1. GaAlCdSe3Te [P1], +3% biaxial strain in the (100) plane: r2SCAN static dielectric constant 9.7
2. CV2 [P-3m1]: r2SCAN resistivity times mean free path, ρλ (along c) 20.02 10⁻¹⁶ Ω m²
3. MnTi4Hf [C2/m]: HSE06 volume 16.6 Å³/atom
4. Cd5STe4 [R3m], -1.6% uniaxial strain along [1-100]: r2SCAN volume 33.0 Å³/atom
5. Rh6ZnGaSn4 [P6/mmm], on the lattice of Co6ZnGaSn4: MACE-MPA-0 (machine-learned potential) (remark: without LO-TO splitting) highest zone-center phonon frequency 375 cm-1
6. ZnGaInO4 [R3m], -4.5% uniaxial strain along [11-20]: PBEsol energy relative to the unstrained cell 12.60 meV/atom, uniaxial stress, positive in tension -7.802 GPa
7. Ga3Al2Bi2Sb3 [C2]: r2SCAN+D4 hole mass (harmonic mean over directions) 0.052 m_e, energy of mixing from Ga3Al2Sb5 and Ga3Al2Bi5 in the C2 structure 5.937 meV/atom
8. AlKSe2 [I4/mcm]: PBEsol (remark: doubtful) hole mass (harmonic mean over directions) 0.770 m_e